Calculations on VAsCl (Amm2, orthorhombic) (-4.5% biaxial strain in (100), no Poisson relaxation) with PBE+D3(BJ) (remark: doubtful: the cell may not be fully relaxed) yield an average nearest-neighbour interatomic distance of 2.454 Å, a shortest center-to-vertex distance in the As coordination polyhedron of 2.558 Å and a maximum distance from As to its first-shell neighbors of 2.560 Å.
With GGA-PBE, we obtain for TiMoRu2 (P4/mmm, tetragonal) (at the lattice parameters of TiTaRu2) a N(E) within ~0.2 eV of E_F of 0.886 states/eV per atom and a mean carrier speed at the Fermi energy of 3.329 10⁵ m/s.
Calculations on FeTe (Cmcm, orthorhombic) (at the lattice parameters of VTe) with rVV10 yield a N(E) within ~0.4 eV of E_F of 1.474 states/eV per atom and a maximum atom-resolved spin moment of 2.329 μB. As measured, unstrained FeTe (P4/nmm) has an ordered moment of 2.3 μB (for Fe, approximate).
With HSE06@PBE, we obtain for InGaSSe (P-6m2, hexagonal) (biaxially strained by +1.5% in the (0001) plane) a computed energy band gap of 0.96 eV.
With PET-MAD-S 1.6 (machine-learned potential), we obtain for GaAlAsSb (R3m, rhombohedral) (pressurized to 2 GPa) (remark: without LO-TO splitting) a top zone-centre optical mode of 339 cm-1.
Calculations on ordered Si2.5Ge0.5P4 (Pm, monoclinic) with PW91 (remark: doubtful: it includes the strain energy of another functional's geometry) yield a formation enthalpy of 0.03 eV atom⁻¹.
Calculations on Mg3Cd3Zn2O8 (Pmm2, orthorhombic) (biaxially strained by +1.5% in the (001) plane) with MACE-MPA-0 (machine-learned potential) yield a strain energy per atom of 3.649 meV atom⁻¹ and an average in-plane stress (tensile positive) of 3.412 GPa.
With r2SCAN+D3(BJ), we obtain for cubic La2O3 (Ia-3) (+0.8% biaxial strain in the (111) plane) a computed lowest direct bandgap of 4.043 eV. Measurements on La2O3 (C-form, Ia-3) find an optical gap of 5.6 eV (film, onset of strong absorption, UV absorption edge).
With PET-OMat-S (machine-learned potential), we obtain for TiFe3 (P4/mmm) a bulk modulus B of 147 GPa.
With GGA-PBE, we obtain for NaNdO2 (I41/amd, tetragonal) a length of lattice vector a of 4.769 Å, a cell length c of 10.89 Å, a ρ of 5.341 g/cm^3 and an average nearest-neighbour interatomic distance of 2.380 Å. As measured, NaNdO2 (I41/amd) has a = 4.741, c = 10.862 Å (tetragonal α-LiFeO2 structure).
Calculations on YCu5 (P6/mmm, hexagonal) (at the lattice parameters of YZn5) with GGA-PBE yield a computed energy band gap of 0.00 eV.
Calculations on TaNbO5 (Pm) with GGA-PBEsol yield a V/N of 13.8 Å3/atom.
Calculations on Ta2O5 (Cmmm) with GGA-PBE yield a relative energy E_rel (reference: Pmmn structure) of 0.18 meV atom⁻¹.
Calculations on a sheet of SnS2 with GGA-PBE yield an ionisation energy of 6.81 eV.
Calculations on Sn2Ge2SeTe3 (Cm, monoclinic) with r2SCAN meta-GGA (remark: doubtful) yield a directionally averaged hole effective mass (harmonic mean) of 0.143 m0.
Calculations on ScGaAlInO6 (R3, rhombohedral) (+1.5% uniaxial strain parallel to [0001]) with SevenNet-0+D3(BJ) (machine-learned potential) yield a strain energy per atom of 1.558 meV atom⁻¹ and an applied uniaxial stress (σ > 0 for tension) of 3.082 GPa.
Calculations on PdNiGeSi (Pm, monoclinic) with r2SCAN meta-GGA yield a formation enthalpy of -0.40 eV atom⁻¹.
Calculations on a two-dimensional crystal of GeSb2Te4 (biaxially strained in plane by -1%) with GGA-PBE yield an average nearest-neighbour interatomic distance of 2.971 Å, a vertical distance between the top and bottom atoms of 11.22 Å, a shortest center-to-vertex distance in the Ge coordination polyhedron of 2.818 Å and a maximum distance from Ge to its first-shell neighbors of 2.818 Å.
With rev-vdW-DF2, we obtain for H (I4/mmm, tetragonal) an average nearest-neighbour interatomic distance of 0.751 Å.
With GGA-PBE, we obtain for K2CaC2O6 (R-3m, rhombohedral) (biaxially strained by -1.5% in the (0001) plane) a lattice strain perpendicular to the (0001) planes of 1.571 %.
With GGA-PBEsol, we obtain for RbSn2AsBr2 (P-6m2, hexagonal) (at the lattice parameters of RbPb2AsBr2) an elastic modulus C44 of 15.81 GPa, a ν_VRH of 0.300, a longitudinal wave speed c_L in a polycrystal of 2.966 km s⁻¹, a transverse wave speed c_T in a polycrystalline solid of 1.585 km s⁻¹ and a θ_D from elastic constants of 165.3 K.
With PET-OMat-S (machine-learned potential), we obtain for MnS (R-3m, rhombohedral) (biaxially strained by -1.5% in the (0001) plane) a highest Γ-point phonon frequency of the simulation cell of 279.9 cm-1.
With GGA-PBE, we obtain for wurtzite MgTe (biaxially strained by -1% in the (0001) plane) a static k value of 7.9. When unstrained MgTe (β, wurtzite, P63mc) is measured, the static permittivity is 6.1.
With r2SCAN+rVV10, we obtain for HfSn3O8 (C2/m, monoclinic) (biaxially strained by +0.8% in the (001) plane) a computed energy band gap of 2.56 eV.
Calculations on In2Ga2SbP3 (Cmm2, orthorhombic) with r2SCAN meta-GGA yield a V/N of 25.0 Å3/atom.
With DFT-LDA, we obtain for BaCdW2O8 (I-4, tetragonal) a CBM effective mass of 0.80 m0.
Calculations on MnNiP (Pnma, orthorhombic) with GGA-PBE yield a length of lattice vector a of 5.863 Å, a cell parameter along the b axis of 3.434 Å and a cell length c of 6.751 Å.
With GGA-PBE, we obtain for LaMn2Ge2 (I4/mmm, tetragonal) (non-spin-polarized) a N(E) within ~0.4 eV of E_F of 1.417 states/eV per atom.
With SCAN, we obtain for NbMo (Cmmm) (-3% biaxial strain in the (001) plane) a V/N of 16.1 Å3/atom.
Calculations on Pb7SnS4Se4 (Cmmm, orthorhombic) with MACE-MPA-0 (machine-learned potential) yield a V/N of 28.5 Å3/atom.
Calculations on CoPdSi2 (P21, monoclinic) (+2.4% strain along the [100] axis, no transverse cell relaxation) with r2SCAN meta-GGA yield a N(E) within ~0.2 eV of E_F of 0.410 states/eV per atom, a strain energy per atom of 5.354 meV atom⁻¹ and an applied uniaxial stress (σ > 0 for tension) of 5.498 GPa.
With GFN1-xTB (tight binding), we obtain for 2H-AlP (biaxially strained by +1% in the (0001) plane) a V/N of 21.8 Å3/atom.